Computed values

Compound  Symmetry  Functional  Remark  Computed smallest valence-to-conduction band separation at the same k-point [eV]
Ba6Nd2Ti4O17  P63/mmc  HSE06  4f levels left out  4.38